[HSE06-D3(BJ)//r²SCAN+rVV10] Si(100)(2×1) with two Br atoms per dimer (one on each Si), etch step (*Si)2(*SiBr)SiBr + H2O(g) → (*Si)2SiBr(OH) + *SiHBr (H2O breaking the Si-Si dimer bond), 1.18 nm² supercell (remark: not checked against measurements): binding energy of the reactant to the surface (negative if bound) = -0.24 eV
[ωB97M-V//r²SCAN+rVV10] SiO2(101) (α-cristobalite) with 4.9 F nm⁻², ligand transfer F* + B(CH3)3 → CH3* + BF(CH3)2, which hands CH3 to a top Si atom (originally bonded to 3 O and 1 F), surface unit cell of 1.63 nm² (remark: not checked against measurements): initial-state adsorption energy E_ads (negative values indicate binding) = -0.33 eV, energy change of reaction, separated reactants to products after desorption = -0.26 eV, reaction energy from the separated reactants to the adsorbed products, before desorption = -0.62 eV, desorption energy of the gaseous reaction product = 0.36 eV